According to LAK ΔSCF on r2SCAN geometries, a Ga atom (with a share of the trapped electrons; neighbours O at 1.77, 1.89, 1.90 and 1.92 Å; nearest metal Ga at 2.70 Å; 2.16 Å from the defect) at an O vacancy (charge 0; the missing O was bonded to 1 In, 2 Ga and 1 Zn; nearest metals Ga at 1.6 Å, In at 2.1 Å, Ga at 2.2 Å, Zn at 2.5 Å and Ga at 2.9 Å) in amorphous InGaZnO4 of low density (4.75 g/cm³) (remark: not checked against measurements; a learned potential made the glass) has a core-electron binding energy shift ΔCEBE of Ga 2p from the Ga mean in the defect-free film of -0.42 eV. At the PBEsol ΔSCF on r2SCAN geometries level, Na at the Ga position (Na<sub>Ga</sub>) in monoclinic Ga<sub>2</sub>O<sub>3</sub> (charge -2, on the Ga site with 6 O at 1.94 to 2.07 Å, atom: Ga with 6 O at 1.87 to 2.13 Å, 3.0 Å from the defect) (remark: such values missed their lab check, which had only other elements) shows a ΔE<sub>B</sub>(Ga 2p) relative to the same site in the perfect lattice of -0.92 eV and a Ga 2p core-level binding energy shift relative to the average over Ga sites in the perfect crystal of -0.99 eV.